Simulation summary

* B2 MgAg (Pm-3m), +2.4% biaxial strain in the (110) plane: DFT-r2SCAN electronic density of states near the Fermi level (within about 0.2 eV) 0.272 states/eV per atom, average v_F 13.23 10⁵ m/s, Drude ħω_p (rms average over x, y and z) 8.531 eV, direction-averaged resistivity scaling figure of merit (ρ_0λ) 9.388 10⁻¹⁶ Ω m², mean in-plane stress σ_∥ (positive = tensile) 2.933 GPa
* Ca3CdO4 (No. 221): DFT-PBEsol volume per atom 13 A^3/atom
* CdZn2O3 (No. 139): DFT-PBEsol ρ 7.318 g/cm^3, mean NN distance 2.104 angstrom, lattice parameter a 3.169 angstrom, unit cell dimension c 13.16 angstrom, avg. NN distance at the Cd site (6 neighbors) 2.261 angstrom
* Mo2AsP (No. 187): PET-MAD-S 1.6 (machine-learned potential) enthalpy of formation -0.5 eV/atom
* B1 MgSe: DFT-PBE directionally averaged hole effective mass (harmonic mean) 0.347 m₀, G_Hill 41.60 GPa, aggregate Young's modulus Y (VRH) 101.7 GPa, elastic stiffness coefficient c11 115.0 GPa, elastic stiffness coefficient c12 33.89 GPa
* RuIr (No. 187): WC electronic density of states near the Fermi level (within about 0.2 eV) 0.879 states/eV per atom
* AuInBi (No. 129): DFT-PBEsol wavenumber of the lowest-lying optical phonon at the Brillouin zone centre (negative if imaginary) 46.96 cm⁻¹
* Ca2PI (No. 166): HSE06@PBE theoretical electronic band gap 2.4 eV